{"formula": "low-density amorphous InGaZnO4 (5.24 g/cm³)", "case": "O atom (bonded to 2 In, 1 Ga and 1 Zn at 1.83 to 2.54 Å), non-defective cell, melt-quench realization 5", "xc": "HSE06 on r2SCAN geometries", "remark": "such values missed their lab check; a learned potential made the glass; the sign means little, as η is near 1", "C_Q (e²qQ/h) of ¹⁷O [MHz]": 2.32}